Calculated properties

Formula	Symmetry	System	Theory	Remark	Result
polar orthorhombic (Pca21) Hf0.5Zr0.5O2 with Ce on 6.25% of the cation sites	-	(001) film at +2% biaxial strain, one quasi-random Hf15Zr15Ce2O64 cell	DFT-LDA	not checked against measurements	mean static dielectric constant at fixed strain 26.2; out-of-plane static relative permittivity of the film, strain-clamped 26.4; ⟨ε$_{∞}$⟩ 5.51; ε$_{11}$^S (static, a = long axis) 22.7; ε$_{22}$^S (static) 29.6; static dielectric tensor component ε$_{33}$ at fixed strain, with 3 along the polar axis c 26.4
gas-phase reaction GaH3(NH3) → GaH3 + NH3	-	-	a collision-limit estimate on ωB97M-V//PBE0-D3(BJ)	not checked against measurements	log10 of an upper bound on the high-pressure rate constant in s⁻¹ at 200 °C 7.7; log10 of an upper bound on the high-pressure rate constant in s⁻¹ at 300 °C 9.2; log10 of an upper bound on the high-pressure rate constant in s⁻¹ at 400 °C 10.3
C	Fd-3m, no. 227	substitutional Al complexed with a H interstitial, most stable configuration of each charge state	HSE	the pair may not be bound	(0/−1) level relative to the valence band maximum 4.52 eV; pressure derivative of the (0/-1) level position above the valence-band maximum 18 meV/GPa; pressure coefficient of E$_{C}$ − ε(0/-1) -12 meV/GPa
the gas-phase dissociative ionization e⁻ + GaI2 → GaI⁺ + I + 2 e⁻	-	-	CCSD(T)//ωB97X-D3(BJ)	not checked against measurements	thermodynamic threshold energy at 0 K 10.06 eV
zinc-blende GeSi	F-43m	Br on Ge's site	DD-RSH-CAM	a lower state may be missing; not converged with the cell's size; a charge may not be stable	(0/−1) level relative to the valence band maximum 0.91 eV; (0/−1) level's depth below the conduction band minimum 0.10 eV
wurtzite GaN with Li on 4.17% of the cation sites and Hf on 8.33% of the cation sites	-	stress-free, one quasi-random Ga42Hf4Li2N48 cell, single domain	DFT-LDA	not checked against measurements	C$_{11}$ 321 GPa; C$_{12}$ 132 GPa; C$_{13}$ 108 GPa; C$_{33}$ 338 GPa; C$_{44}$ 84 GPa
S-decorated O vacancy near the interface of amorphous HfO$_{2}$ on amorphous InGaZnO$_{4}$	-	0.8 Å deep in a-InGaZnO$_{4}$, measured from interface 1	HSE	one site in one model	total spin magnetic moment (q = 0) 0.00 Bohr magnetons; shortest bond length of the S atom, to Ga, charge state 0 2.237 Å; Q(S) from IAO analysis, charge state 0 -0.59 e
amorphous In-Ga-Zn oxide (In:Ga:Zn = 2:1:1)	-	In atom (bonded to 5 O; 3.83 Å from the defect) at an O vacancy (charge +2; the missing O was bonded to 2 In and 1 Ga; nearest metals In at 2.2 Å, Ga at 2.7 Å, Zn at 2.7 Å, In at 2.7 Å and Zn at 3.0 Å)	r²SCAN	not checked against measurements; a learned potential made the glass; without the cell's charged background, about 0.2 eV higher per unit of positive charge; with the core hole its sign may differ	initial-state In 1s binding energy relative to the average for indium in the defect-free film 0.15 eV; In 1s BE shift (initial state only, same atom, defective minus pristine) 0.05 eV
one Sn atom on free-standing graphene with a six-atom hole (one ring)	-	where it lands, in a periodic sheet of 66 atoms	r2SCAN+rVV10	-	WF, atom side 4.45 eV
the reaction HI* → H* + I* on Al/Ni-terminated NiAl(110) precovered with 10.7 O per nm²	-	0.94 nm² cell	rev-vdW-DF2	this method missed its lab check on clean surfaces' barriers; the surface itself rearranges; an adsorbed state may be short-lived; the saddle is mainly another motion than the bond's breaking	reaction barrier measured from the adsorbed reactant 0.20 eV
a-SiO$_{2}$ slab with 4.1 surface OH per nm²	-	reaction O-H* + RuO4 → O-RuO3(OH)* at a full inhibitor layer of butyl(dimethylamino)dimethylsilane (bound by SiMe2(nBu)(NMe2) + H* → SiC6H15* + C2H7N; 2.1 per nm²), less one molecule per cell,, surface cell area 1.45 nm²	HSE06-D3(BJ)//r2SCAN+rVV10	not checked against measurements; one patch of a glass that a learned potential made; the slab has a lower form	ΔE‡ relative to the separated reactants 1.15 eV; reaction barrier from the adsorbed state 1.72 eV; ΔE‡ shift of the TS level by the inhibitor (inhibited − uninhibited, best site on each) 0.34 eV
amorphous mixed oxide of indium, gallium and zinc in the atomic proportions 5:1:3	-	O atom (bonded to 1 In and 3 Zn; 2.95 Å from the defect) at interstitial H (charge -1; as H on metal; nearest metals Zn at 1.6 Å, Zn at 1.7 Å, Zn at 2.9 Å, In at 2.9 Å and Ga at 3.0 Å)	r²SCAN	not checked against measurements; a learned potential made the glass; usually not the lowest form at this charge; without the cell's charged background, about 0.2 eV higher per unit of positive charge; with the core hole its sign may differ	initial-state O 1s binding energy relative to the average for oxygen in the defect-free film 0.09 eV; O 1s BE shift (initial state only, same atom, defective minus pristine) -0.05 eV
clean ruthenium (0001) surface	-	reaction Ru(EtCp)2 → C14H17Ru* + H* (by C-H scission; Ru(EtCp)2 = bis(ethylcyclopentadienyl)ruthenium) at a full inhibitor layer of N,N-dimethylaniline (bound by PhNMe2 → C8H10N* + ½ H2; 1.9 per nm²), less one molecule per cell,, 1.57 nm² surface unit cell, gas-phase pressure of 10 Pa	transition-state theory on rev-vdW-DF2//r2SCAN+rVV10	not checked against measurements; assumes that the H is carried off; from a constrained structure, not a true saddle; with estimated vibrations	log10 of the net turnover frequency in s⁻¹ at 150 °C, neglecting competing reactions 4.2; log10 of the net turnover frequency in s⁻¹ at 250 °C, neglecting competing reactions 4.1; log10 of the net turnover frequency in s⁻¹ at 350 °C, neglecting competing reactions 4.1
gas-phase dissociative ionization e⁻ + WMe6 → WMe5 + CH3⁺ + 2 e⁻	-	-	PBE0-D3(BJ)//ωB97X-D3(BJ)	not checked against measurements	thermodynamic threshold energy at 0 K 11.43 eV
system of one Ar atom and a single unsupported 1H-MoSe$_{2}$ sheet without defects	-	physisorbed configuration	HSE06-D3(BJ) on r2SCAN+rVV10 geometries	-	calculated Γ–Γ electronic gap with 81 membrane atoms per supercell 1.92 eV
aluminum-doped Hf$_{0.5}$Zr$_{0.5}$O$_{2}$, antipolar orthorhombic phase (Pbca), 6.25% of cation sites doped, 1.56% of oxygen sites vacant as compensation	-	lattice-matched to the polar phase's (111) plane under -1% biaxial strain, own minimum-energy orientation, cation disorder from a single Hf$_{15}$Zr$_{15}$Al$_{2}$O$_{63}$ SQS	DFT-LDA	not checked against measurements	smallest pseudocubic lattice constant 4.932 Å; length of the middle pseudocubic axis 4.989 Å; pseudocubic long-axis length 5.149 Å
monoclinic ZrO$_{2}$(-111) hydroxylated to 4.5 bridged OH groups/nm²	-	C atom (bonded to H and 2 C; one of 3 alike) of intact adsorbed pyridine, adsorbed at an areal density of 0.75/nm²	r2SCAN ΔSCF on r2SCAN+rVV10 geometries	its lab check passed, but had no case like this	C 1s binding energy (referenced to the vacuum level of the adsorbate-free surface, calibrated to one measured line) 290.36 eV
aqueous [Cd(H2O2)(OH)2(H2O)2]	-	distorted square pyramidal, singlet, ligand bound by 1 OH, protonated at O and coordinated O; ligand, in any protonation state: peroxide	ωB97M-V/SMD//B3LYP-D4 with no outer waters	-	HOMO eigenvalue -10.008 eV; LUMO level (possibly a diffuse orbital) 0.468 eV; continuum solvation energy -195.0 kJ mol⁻¹; molecular electric dipole moment 15.49 D
single gas-phase pair of neutral Te and Pb atoms	-	collision treated classically, repulsive wall only, lowest state found, as a function of relative translational energy	scalar-relativistic CCSD(T)	not checked against measurements	momentum-transport cross section for collisions at 100 eV 6.08 Å²; momentum-transport cross section for collisions at 300 eV 4.03 Å²
interstitially incorporated Mg in amorphous TaC	-	initial guess: largest voids, structure relaxed, mean across sites	PBEsol on r2SCAN geometries	the same calculation in r2SCAN missed its lab check; a learned potential made the glass; the glass settled further at some sites; other atoms move most in some hops; single hops understate the barrier to diffusion	E$_{m}$ of the easiest single hop 1.90 eV; E$_{sol}$ at the TS of the minimum-barrier hop (vs. bulk Mg) 1.00 eV
gas-phase dissociative ionization e⁻ + GaMe3(C2H4) → GaMe2(C2H4)⁺ + CH3 + 2 e⁻	-	-	PBE0-D3(BJ)//ωB97X-D3(BJ)	not checked against measurements	thermodynamic threshold energy at 0 K 8.50 eV
gaseous ZrOI⁻	-	singlet, anion of: iodooxozirconium	ωB97M-V//ωB97X-D3(BJ)	spin-contaminated	E$_{el}$(S = 1) − E$_{el}$(S = 0) 0.15 eV
bare GaAs(110) surface	-	reaction SiMe3(NMe2) → SiMe3* + NMe2* (dissociative adsorption), 1.35 nm² supercell	ωB97M-V//r2SCAN+rVV10	r2SCAN+rVV10 missed its lab check on barriers	energy barrier measured from the adsorbed state 1.46 eV; ΔE$_{TS}$ with reactants at infinite separation as reference 0.27 eV; reverse activation energy 0.91 eV; overall activation energy, largest rise from any state to a later one 1.46 eV
isolated Pd atom on defective free-standing ML 1H-TaS$_{2}$ (one V_S, upper S sublayer)	-	-	rev-vdW-DF2	the same calculation in r2SCAN+rVV10 missed its lab check	E$_{b}$ at the lowest-energy site, relative to the free atom (positive = bound) 3.88 eV; E$_{TS}$ − E$_{free}$ atom for penetration through the sheet -1.37 eV; relative energy of the deepest site (zero: Pd atom in its bulk) 0.15 eV; transition-state energy for passing through the sheet, relative to bulk Pd 2.65 eV; most favourable site energy, adatom on the perfect sheet taken as zero -0.74 eV; ΔE$_{TS}$ for passing through the sheet (ref. adatom on pristine sheet) 1.76 eV
diamond cubic Si	Fd-3m	In on Si's site next to Zn on Si's site, charge 0, spin 1/2, about Cs symmetry, nucleus: Si with 4 Si at 2.35 to 2.36 Å, 3.79 Å from the atom with the most spin, mean of 2 alike	HSE	the cell is far too small for this state; the isotropic part lacks core polarization	eigenvalue of A(²⁹Si) closest to zero -0.98 MHz; intermediate-magnitude principal value of the ²⁹Si hyperfine tensor -1.28 MHz; ²⁹Si HF tensor principal value A$_{ii}$ (largest in magnitude) -11.0 MHz
polar orthorhombic Hf$_{0.5}$Zr$_{0.5}$O$_{2}$ (space group 29) with cation-site Ca at 3.12% and compensating O vacancies on 1.56% of the O sublattice	-	single-domain (111) epitaxial film at +3% in-plane biaxial strain, single Zr$_{16}$Hf$_{15}$CaO$_{63}$ SQS, 1 ∥ long axis, 3 ∥ polarization defined relative to the fluorite phase	r2SCAN+rVV10	not checked against measurements	C$_{11}$ 242 GPa; C$_{22}$ 363 GPa; C$_{33}$ 368 GPa; C$_{23}$ 109 GPa; C$_{13}$ 62 GPa; C$_{12}$ 86 GPa
the transition state for diffusion of H into the Si-terminated tetragonal WSi2(112) surface	-	1.2 H atoms/nm², between its most stable site up to 2.15 Å deep and that 2.15 to 4.3 Å deep	rev-vdW-DF2	-	max. host atom displacement 0.22 Å; lattice distortion energy of the host 0.34 eV
single Cr adatom on suspended graphene with one C vacancy, biaxially stretched by 6%	-	-	r2SCAN+rVV10	not checked against measurements; leaving the opening costs more	through-sheet diffusion barrier from where the atom lands 1.08 eV
MoH2(cyclo[CCHCHCHCH])Cp adsorbed on Si-terminated Mo3Si(110)	-	-	r2SCAN+rVV10//rev-vdW-DF2	the same calculation in rev-vdW-DF2 missed its lab check	formation energy relative to Mo(s), CH$_{4}$(g) and H$_{2}$(g) 10.68 eV
surface reaction SiCl$_{2}$CH$_{2}$CHCH$_{2}$(a) → CH$_{2}$CHCH$_{2}$(a) + SiCl$_{2}$(a) over Si-terminated PtSi(011) (axes b < a < c)	-	-	optB88-vdW//rev-vdW-DF2	not checked against measurements	reaction energy relative to isolated adsorbed species, without coadsorbate interactions 0.28 eV
atomic hydrogen bound to Rh(111) in the presence of 1.3 preadsorbed Cp ligands per nm²	-	supercell area of 1.57 nm²	rev-vdW-DF2	this method missed its lab check on clean surfaces	formation energy with H$_{2}$(g) as the reference state -0.52 eV
Nb-doped 2H-MoSe$_{2}$ (P63/mmc) with 4.17% of Mo sites substituted (6.7×10²⁰ cm⁻³)	-	bulk layered host at its undoped r2SCAN+rVV10 lattice constants, regularly spaced neutral dopants, without spin-orbit effects	HSE06 on r2SCAN+rVV10 geometries	not checked against measurements; the sampled k-points may miss some valleys	E$_{V}$ − E$_{F}$ 0.285 eV; height of the conduction-band minimum (CBM) above the Fermi energy 1.607 eV